1. β-Si3N4(0001) with surface group densities of 6.0 nm⁻² for NH2 and 6.0 nm⁻² for NH, etch step (*N)HfF3 + HF(g) + H2O(g) → *NH + HfF4(g) + H2O(g) (HF breaking the last Hf-N back bond, with H2O as the proton's relay; once the site has reacted with 2 HF; Hf in place of the reacting Si atom; the site also has a dative bond to *NH2), supercell cross-section 1.50 nm²: HSE06-D3(BJ)//r2SCAN+rVV10 with a ωB97M-V cluster correction (remark: r2SCAN+rVV10 missed its lab check on barriers; a higher saddle may lie on the way) Ea (from the adsorbed state) 1.18 eV, ETS (relative to separated reactants) -0.26 eV, reverse barrier height measured from the adsorbed product state 1.77 eV, overall energy barrier (largest increase from any state to a subsequent one, including desorption) 2.74 eV
2. (101) surface of α-cristobalite SiO2 with a single-silanol density of 4.9 nm⁻², etch step (*O)SiF3 + HCl(g) + H2O(g) → *OH + H2O(g) + SiClF3(g) (HCl breaking the last Si-O back bond, with H2O as the proton's relay; once the site has reacted with 2 HF), supercell cross-section 1.63 nm²: HSE06-D3(BJ)//r2SCAN+rVV10 with a ωB97M-V cluster correction (remark: r2SCAN+rVV10 missed its lab check on barriers; a higher saddle may lie on the way; a proton is already shared or passed in the adsorbed state; the saddle covers only a later part of the step; the saddle may be that of another motion) Ea (from the adsorbed state) 1.08 eV, overall energy barrier (largest increase from any state to a subsequent one, including desorption) 1.62 eV
3. H-terminated Ge(111) with one H per top-layer Ge atom, etch step (*Ge)3GeCl + HF(g) → (*Ge)2GeClF + *GeH (HF breaking the Ge-Ge back bond), 1.25 nm^2 surface supercell: RPBE//r2SCAN+rVV10 (remark: r2SCAN+rVV10 missed its lab check on barriers) Ea from the adsorbed state 2.34 eV, ETS relative to the separated reactants 2.25 eV, reverse barrier 1.28 eV
4. (2×1) Si(100) with one chlorine atom chemisorbed on each atom of the surface dimers, etch step (*Si)2(*SiCl)SnCl → the surface without it + SnCl2(g) (SnCl2 leaving, with its neighbour's Cl; Sn in place of the reacting Si atom), supercell cross-section 1.18 nm²: rev-vdW-DF2//r2SCAN+rVV10 (remark: r2SCAN+rVV10 missed its lab check on barriers; a structure isn't fully relaxed; for the first to leave a perfect terrace; the saddle may be that of another motion) activation energy 3.29 eV, reverse activation barrier measured from an intermediate state 0.33 eV
5. hydroxylated (-111) surface of monoclinic ZrO2, bearing 4.5 bridging OH groups per square nanometre, reaction O-Zr(C5H5)(NMe2)2* + O3 → O-Zr(C5H5)(NMe2)(NMeCH2-OOOH)* (oxidant's insertion; following O-H* + ZrCp(NMe2)3 → O-Zr(C5H5)(NMe2)2* + HNMe2; the grafted Zr is bonded to two O of the surface), periodic surface cell, 1.33 nm²: rev-vdW-DF2//r2SCAN+rVV10 (remark: not checked against measurements; a barrierless path may exist; a lower path may exist; a spin crossing wasn't calculated; an electron probably moves on adsorption; one determinant describes ozone poorly; other bonds change too; the surface has already gained unpaired spins) Ea from the adsorbed state 0.80 eV